Compound & System & Method & Remark & Result \\
\hline
a-SiO$_{2}$ (4.1 OH/nm²) & reaction O-H* + HfCp2Me2 → O-Hf(C5H5)2Me* + CH4 (HfCp2Me2 = bis(cyclopentadienyl)dimethylhafnium) at a full inhibitor layer of butylphosphonic acid (bound by BuPO3H2 + OH* → PC4H10O3* + H2O; 3.4 per nm²), supercell area of 1.45 nm² & r2SCAN+rVV10 & not checked against measurements; from a constrained structure, not a true saddle; one patch of a glass that a learned potential made; the slab has a lower form & E$_{TS}$ − E(separated reactants) 2.73 eV; energy barrier with respect to the adsorbed state 3.57 eV; ΔE$_{TS}$, inhibited minus uninhibited surface, each at its best site 3.47 eV \\
amorphous Si3N4 with 4.3 NH2 and 4.3 NH per nm² & reaction [C6H5S]* + MoO2Cl2 → Cl* + [C6H5S]MoO2Cl at a full inhibitor layer of benzenethiol (bound by PhSH + NH2* → C6H5S* + NH3; 3.4 per nm²), less one molecule per cell,, 1.16 nm² cell & r2SCAN+rVV10 & not checked against measurements; its edge-sharing tetrahedra may be unusually reactive; one patch of a glass that a learned potential made; the slab has a lower form & E$_{TS}$ − E(separated reactants) 1.10 eV; energy barrier with respect to the adsorbed state 2.13 eV; reaction energy before product desorption, relative to the separated reactants -0.77 eV; reaction energy to the fully separated products, referenced to the separated reactants 0.08 eV \\
bare W(110) surface & reaction AlEt3 → AlEt2* + Et* (AlEt3 = triethylaluminium) at a full inhibitor layer of (dimethylamino)trimethylsilane (bound by SiMe3(NMe2) → SiC5H14N* + ½ H2; 2.0 per nm²), supercell area of 1.48 nm² & optB88-vdW//r2SCAN+rVV10 & not checked against measurements; the top may be a constrained point on the way into the layer & E$_{TS}$ − E(separated reactants) -0.05 eV; ΔE$_{TS}$, inhibited minus uninhibited surface, each at its best site 2.11 eV \\
a-HfO$_{2}$ (6.7 OH/nm²) & reaction MoCl5 → MoCl4* + Cl* at a full inhibitor layer of butanethiol (bound by BuSH + OH* → C4H9S* + H2O; 3.3 per nm²), supercell area of 1.19 nm² & HSE06-D3(BJ)//r2SCAN+rVV10 & not checked against measurements; from a constrained structure, not a true saddle; one patch of a glass that a learned potential made & E$_{TS}$ − E(separated reactants) -0.46 eV; energy barrier with respect to the adsorbed state 1.28 eV; ΔE$_{TS}$, inhibited minus uninhibited surface, each at its best site 2.44 eV \\
bare Ru(0001) surface & reaction Ru(chd)(CO)3 → C9H7O3Ru* + H* (by C-H scission; Ru(chd)(CO)3 = tricarbonyl(1,3-cyclohexadiene)ruthenium) at a full inhibitor layer of bis(dimethylamino)dimethylsilane (bound by SiMe2(NMe2)2 → SiC6H17N2* + ½ H2; 1.9 per nm²), supercell area of 1.57 nm² & r2SCAN+rVV10 & not checked against measurements; an unconfirmed saddle; the inhibitors move aside, over an unknown barrier & E$_{TS}$ − E(separated reactants) 0.39 eV; energy barrier with respect to the adsorbed state 0.99 eV; ΔE$_{TS}$, inhibited minus uninhibited surface, each at its best site 3.38 eV \\